Crystal & Symmetry & Case & Method & Remark & Result \\
\hline
cubic yttrium oxide & - & Cu_Y, charge +2, spin 1, on the Y site with 6 O at a mean 2.28 Å, about C1 symmetry, nucleus: O with 1 Cu at 1.88 Å and 3 Y at 2.29 to 2.40 Å, 3.05 Å from the atom with the most spin & HSE & a lower, rearranged state exists & ¹⁷O HFC principal value Aii (lowest in magnitude) 0.90 MHz; intermediate-magnitude principal value of the ¹⁷O hyperfine tensor 1.07 MHz; largest-magnitude principal value of the ¹⁷O hyperfine tensor -5.37 MHz; core spin-polarisation contribution to A_iso(¹⁷O) 1.63 MHz \\
the reaction Si2Cl6* → 2 SiCl3* on Si-terminated Mo3Si(110) precovered with 17.7 Mo per nm² & - & 1.35 nm² cell & optB88-vdW//rev-vdW-DF2 & the same calculation in rev-vdW-DF2 missed its lab check on clean surfaces' barriers; only an estimate, as no saddle converged; a reactant or product has no intact minimum & saddle-point energy with respect to the gaseous reactant -1.54 eV \\
hydroxylated β-Ga2O3(010) surface with 5.8 terminal and 5.8 bridging OH groups per nm² & - & surface Ga atom (bonded to 5 O, and to O of the adsorbate; 1.8 Å below the adsorbate-free surface's top heavy atom) beside the adsorbed product of the step O-GaMe2* + N2O → O-GaMe(OMe)* + N2 (earlier: GaMe3 binds at O-H and loses Me as CH4), adsorbate coverage of 0.73 per nm² & r2SCAN ΔSCF on r2SCAN+rVV10 geometries & its lab check passed, but had no case like this; its calibration, in a metal, may not carry over; the product may have lower forms & binding energy Eb of the gallium 2p3/2 level with respect to the vacuum level of the surface without adsorbates (calibrated to one measured line) 1122.34 eV \\
H2O2-mediated V–O bond scission in the V2O5 model cluster VO(OH)2-OVO(OH)2 in water without cleavage of the etchant's O–O bond & - & explicit solvation by 3 further H2O, 1 mol dm⁻³ etchant, mechanism in which the metal first coordinates the new ligand & PBE0-D3(BJ)/SMD//B3LYP-D4 & this method missed its lab check; the change with temperature is unreliable; the metal has fewer neighbors than in many solids, so may react far more easily than its film; the metal may hold too few waters; ωB97M-V's barriers on metals are below measured ones; forms with a further bridge, which can be much lower, were left out & per-bond log10 TST rate (rate in s⁻¹) for 1 M etchant at T = 80 °C 4.5 \\
niobium trialuminide & I4/mmm & D0_22, constant P = −2 GPa, tension ∥ [100], other stress components relaxed, stress and strain relative to the hydrostatic reference & r²SCAN & - & σ_true at 1% tensile strain 2.16 GPa; σ_true at 2.5% tensile strain 5.32 GPa; σ_true at 5% tensile strain 10.3 GPa; σ_true at 7.5% tensile strain 14.8 GPa; σ_true at 10% tensile strain 18.7 GPa; σ_true at 12.5% tensile strain 21.8 GPa \\
bond scission of adsorbed CFO that gives CF* and O* on rhodium (100) & - & - & harmonic transition-state theory on rev-vdW-DF2 & this method missed its lab check on barriers & log10 k_fwd (s⁻¹) at 200 °C 1.8; log10 k_fwd (s⁻¹) at 300 °C 3.8; log10 k_fwd (s⁻¹) at 400 °C 5.2; log10(k_rev/s⁻¹) at 300 °C, per site at unit coverages 2.1 \\
reactant complex of the gas-phase abstraction Ni(dmap)2 + CH3 → Ni(CH3N(CH2)CH2CH(CH3)O)(dmap) + CH4 & - & doublet; dmap: 1-dimethylamino-2-propoxide & PW6B95-D3(BJ)//ωB97X-D3(BJ) & not checked against measurements & H − H(separated reactants) at 298 K -12.4 kJ/mol \\
SnO2 (P42/mnm) with I on 1.04% of the O sites (5.7×10²⁰ cm⁻³) & - & periodic array of neutral dopants, at the undoped r2SCAN lattice, site symmetry m & r²SCAN & not checked against measurements; another form is close in energy, and other methods may prefer it & average I nearest-neighbor distance 2.573 Å; shortest nearest-neighbour bond length at the iodine atom 2.516 Å; maximum I–ligand bond length 2.601 Å; displacement of the I atom from its ideal lattice site 0.59 Å; average nearest-neighbor distance of the replaced atom in the undoped crystal 2.064 Å; direction-averaged linear strain of the lattice at zero stress 0.577 % \\
F⁻-mediated splitting of Si(OSiH3)F2-OSiH3 (SiO2 model cluster) at its Si–O bond under aqueous conditions & - & 6 added explicit waters, c(etchant) = 1 mol/L, along the associative path & ωB97M-V/SMD//B3LYP-D4 & this method missed its lab check & TS4 Gibbs energy ΔG referenced to the separate reactants at 25 °C (transfer of hydrogen) 16.4 kJ/mol; ΔG_IM4 relative to the sum of the isolated reactants (adduct, T = 25 °C) 15.8 kJ/mol; Gibbs energy at 25 °C of the fifth transition state, in which the silicon–oxygen bond breaks, measured from the separate reactants 19.4 kJ/mol; free energy of the product complex with respect to the isolated reactants at 25 °C -10.6 kJ/mol \\
4H-SiC & P63mc & F on C's site next to Ge on Si's site, 4H polytype, charge 0, spin 1/2, on the hexagonal site of Si and the quasi-cubic site of C, about C1 symmetry, nucleus: Si with 3 C at 1.83 to 1.85 Å and 1 Si at 2.65 Å, with the most spin & HSE & - & spin density integrated over the atom's Voronoi cell 0.369 electrons; net s-electron spin within the atom's projector augmented-wave sphere 0.016 electrons; p-orbital spin population in the atom's PAW sphere 0.159 electrons; Nd↑ − Nd↓ in the atom's PAW sphere 0.011 electrons \\
the gas-phase ion-pair formation e⁻ + Co(CO)2(NO)(py) → Co(CO)2(NO)⁻ + pyridine⁺ + e⁻ & - & py: pyridine & B2GP-PLYP-D3(BJ)//ωB97X-D3(BJ) & not checked against measurements & Eth (thermochemical, 0 K) 8.68 eV \\
amorphous In-Ga-Zn oxide (In:Ga:Zn = 3:1:2) & - & O atom (bonded to 2 In and 2 Zn; 3.10 Å from the defect) at two interstitial H from a split H2 (charge 0; as one H on metal and a hydroxyl; the metals nearest to either H are Zn at 1.6 Å, Zn at 1.9 Å, Ga at 2.3 Å, Zn at 2.5 Å and In at 2.7 Å) & r²SCAN & such values missed their lab check; a learned potential made the glass; includes a lasting rearrangement of the glass & ¹⁷O NMR quadrupolar coupling parameter C_Q -1.99 MHz; electric-field-gradient (EFG) asymmetry η 0.75 \\
Si0.5Ge0.5(100), with OH on each dimer's Si and H on its Ge, on alternate sides of the row & - & band of the rock of CH3 bonded to N (mixed with the antisymmetric deformation of CH3 bonded to N; the highest in wavenumber of 3 such; 3 modes per cell) at the reacting site after the step O-H* + Hf(NMe2)4 → O-Hf(NMe2)3* + HNMe2, 1.2 nm² cell & r2SCAN+rVV10 & not checked against measurements; one random arrangement of the alloy; the product may have lower forms & infrared intensity per cell for polarization perpendicular to the surface 11 km/mol \\
gaseous ZnF(acac) & - & name: (acetylacetonato)fluorozinc & binary-encounter-Bethe (BEB) theory on G0W0 levels//ωB97X-D3(BJ) & this method missed its lab check & maximum total electron ionization cross section σ_max 18.2 Å² \\
amorphous ternary oxide containing indium and gallium in a mole ratio of 1 to 2 & - & In atom (neighbours O at 2.02, 2.06, 2.10, 2.16 and 2.28 Å; nearest metal Ga at 3.11 Å; 2.38 Å from the defect) at an O vacancy (charge +2; the missing O was bonded to 1 In and 2 Ga; nearest metals In at 2.4 Å, Ga at 2.5 Å, Ga at 2.6 Å, Ga at 2.8 Å and Ga at 3.2 Å) & r2SCAN ΔSCF & not checked against measurements; a learned potential made the glass; includes a lasting rearrangement of the glass; without the cell's charged background, about 0.2 eV higher per unit of positive charge & indium 3d core-level binding energy minus its mean value in the film without defects -0.15 eV \\
amorphous ternary oxide containing indium and zinc in a mole ratio of 2 to 1 & - & In atom (bonded to 5 O; 2.97 Å from the defect) at interstitial H (charge -1; as a hydroxyl; nearest metals Zn at 2.4 Å, Zn at 2.7 Å, Zn at 2.7 Å, In at 2.8 Å and In at 2.9 Å) & LAK on r2SCAN geometries & such values missed their lab check, which had only other elements; a learned potential made the glass; it may ionize in a larger cell; metals trap two of the electrons, and in HSE06 such forms are almost never as stable as charge +1; includes a lasting rearrangement of the glass & ¹¹⁵In NQCC (C_Q) -62 MHz \\
tantalum diboride & P6/mmm & Mn_Ta & r²SCAN & not checked against measurements; the ideal crystal is unstable in this method & dissolution energy of Mn with elemental bulk Mn and Ta as reference states 0.66 eV \\
monoclinic ZrO2 & P21/c & C on O's site, on the O site with 3 Zr neighbours at a mean 2.09 Å, net spin 0 μB at charge +4 and 1 μB at charge +3 & r²SCAN & it has rearranged away from the named sites; such values missed their lab check & Franck–Condon energy EFC in final charge state +4, from the ground-state geometry of initial charge state +3 1.16 eV; HR factor, q = +4, starting at the q = +3 geometry 25; effective phonon energy at charge +4, +4/+3 configuration coordinate 42 meV; Franck–Condon energy EFC in final charge state +3, from the ground-state geometry of initial charge state +4 1.11 eV; HR factor, q = +3, starting at the q = +4 geometry 24; effective phonon energy at charge +3, +4/+3 configuration coordinate 39 meV \\
tetragonal SrTiO3 & I4/mcm & Mg on Ti's site next to interstitial H, charge -1, Cs symmetry, local vibrational mode: the 2nd highest of 3, a bend or wag of H across its bond to O & r²SCAN & the perfect host has unstable modes in r2SCAN & harmonic isotopic frequency shift on replacing ²⁴Mg with ²⁶Mg at the defect's Mg site -1.2 cm^-1 \\
amorphous In-Ga-Zn oxide (In:Ga:Zn = 2:3:1) & - & O atom (bonded to 1 In and 2 Ga at 1.84 to 2.15 Å) (the higher in coupling of 2 such), defect-free, quenched sample 7 & HSE06 on r2SCAN geometries & such values missed their lab check; a learned potential made the glass & ¹⁷O NMR quadrupolar coupling parameter C_Q 4.74 MHz \\
Al7ScN8 & Cm & Mo_i, ordered phase of the alloy & r²SCAN & - & Bader charge of the Mo atom in charge state -3 -0.74 e \\
aminated monoclinic HfO2(001) slab with 3.8 NH2 and 3.8 OH per nm², both in bridge sites & - & F atom (bonded to 2 Hf of the surface) of reacted F2 (split into F (on N) and F (on Hf)), adsorbate coverage of 0.95 per nm² & r2SCAN ΔSCF on r2SCAN+rVV10 geometries & not checked against measurements; the surface is metastable, as it has a lower form; other products may be lower & F 1s BE shift (reference: F attached to F in F2 vapor) -7.39 eV; initial-state (IS) contribution to the F 1s core-electron binding energy (CEBE) shift from F bound to another F atom in gaseous F2 -4.45 eV; core-hole relaxation part of ΔEB(F 1s) w.r.t. F bound to a neighbouring F in gas-phase F2 -2.94 eV \\
ZnSe (F-43m) with Li replacing 3.12% of the Zn atoms (6.9×10²⁰ cm⁻³) & - & neutral dopants in a periodic supercell, undoped r2SCAN lattice parameters, without SOC & HSE06 on r2SCAN geometries & this method missed its lab check & blue shift of the absorption edge 0.312 eV; m*h,opt 0.686 m₀; bare plasma energy 1.18 eV \\
Cl–Si(100)(2×1) with one Si–Cl bond per dimer atom & - & reacted SiH2 (turned into ClH2Si (with Cl from the slab, on Si)), adsorbate coverage of 0.85 per nm² & r2SCAN on r2SCAN+rVV10 geometries & other products may be lower & E_vac(with adsorbate) − E_vac(without adsorbate) -0.03 eV \\
amorphous Ru50Zr50 with one Zr atom replaced by Hf & - & avg. over sites & PBEsol on r2SCAN geometries & not checked against measurements; a learned potential made the glass; only 1 site gave a value & substitutional energy with respect to bulk hafnium and bulk zirconium -0.05 eV \\
amorphous In-Zn oxide (In:Zn = 5:1) & - & Zn atom (bonded to 4 O; 2.93 Å from the defect) at interstitial H (charge -1; as H on metal; nearest metals In at 1.8 Å, Zn at 1.9 Å, In at 2.8 Å, Zn at 2.9 Å and In at 2.9 Å) & LAK on r2SCAN geometries & such values missed their lab check; a learned potential made the glass; usually not the lowest form at this charge; the sign means little, as η is near 1 & ⁶⁷Zn quadrupolar coupling constant C_Q 23.0 MHz \\
reaction Ir(EtCp)* → Ir(cyclo[C(CH2CH2)CHCHCHCH])* + H* on Ir(100) & - & - & harmonic transition-state theory on r2SCAN+rVV10//rev-vdW-DF2 & the same calculation in rev-vdW-DF2 missed its lab check on barriers; an adsorbate's ring lies on the surface, and has nearly left its metal & log10(k_rev/s⁻¹) at 300 °C, per site at unit coverages 2.7 \\
aqueous Hf-O scission with OH⁻ as the etching species (Hf(OH)3-OHf(OH)3 cluster for HfO2) & - & hydrolysis in 1 M etchant with 6 extra explicit solvent waters & ωB97M-V/C-PCM//B3LYP-D4 & this method missed its lab check; the metal has fewer neighbors than in many solids, so may react far more easily than its film; the metal may hold too few waters; ωB97M-V's barriers on metals are below measured ones; forms with a further bridge, which can be much lower, were left out & ΔG‡ at 25 °C (maximum rise in G from the reactants or any prior minimum) 42.0 kJ/mol; per-bond log10 TST rate (rate in s⁻¹) for 1 M etchant at T = 25 °C 5.4 \\
Mo(PF3)6 on I-precovered Mo(110) (3.4 I/nm²) & - & slab cell with a surface area of 1.75 nm² & rev-vdW-DF2 & a ligand is bound by another atom than usual & total net Bader charge summed over the adsorbate atoms -0.80 e; work-function difference between the surface with and without the adsorbate 0.88 eV; harmonic ν_max of the adsorbate 898 cm^-1 \\
CHCOH adsorbed on Al/Cu-terminated η2-CuAl(001) (axes b < c < a) & - & - & detailed balance with unit sticking on RPBE//rev-vdW-DF2 & the same calculation in rev-vdW-DF2 missed its lab check on binding energies & log10 k_des (s⁻¹) at 200 °C -3.6; log10 k_des (s⁻¹) at 300 °C 0.1; log10 k_des (s⁻¹) at 400 °C 2.7 \\
reaction Hf(CH3)(Cp)* → Hf(Cp)* + CH3* on Hf/N-terminated HfN(100) & - & - & rev-vdW-DF2 & this method puts whole depositions too far uphill & energy change of the surface reaction, each species adsorbed on its own 0.84 eV \\
the gas-phase dissociation Y(NHMe)3 → Y(NHMe)2 + NHMe & - & - & r2SCAN-D4//ωB97X-D3(BJ) & not checked against measurements & BDE(0 K) 3.57 eV \\